First-principles data

DFT (PBEsol) predicts that MgCdZn2 in I-4m2 has a resistivity times mean free path, ρλ (mean over directions) of 7.919 10⁻¹⁶ Ω m², a resistivity times mean free path, ρλ (in the basal plane) of 7.885 10⁻¹⁶ Ω m², a resistivity times mean free path, ρλ (along c) of 7.987 10⁻¹⁶ Ω m², a Poisson's ratio (Hill average) of 0.417, a longitudinal speed of sound in a polycrystal of 3.450 km/s and a transverse speed of sound in a polycrystal of 1.302 km/s.

DFT (PBEsol) gives YIn2ScN4 in Pm an electron effective mass of 0.16 m_e.

MACE-MPA-0 (machine-learned potential) predicts that TiHfTaGe6 in P2 (remark: without LO-TO splitting) has a highest zone-center phonon of 275 cm-1.

DFT (r2SCAN) predicts that Ce3GaN in Pm-3m has a magnetic moment of 0.5 μB/atom.

WC gives Cu2ZrP2 in P-3m1 a volume of 15 Å³/atom.

QSGW predicts that Ba2AlNbO6 in Fm-3m has a computed smallest direct gap of 5.673 eV.

DFT (r2SCAN) predicts that Mg6NPAs2 in Fm-3m has a formation energy of -0.7 eV/atom.

HISS predicts that GeSnS2Se2 in Cm has a computed smallest direct gap of 1.551 eV.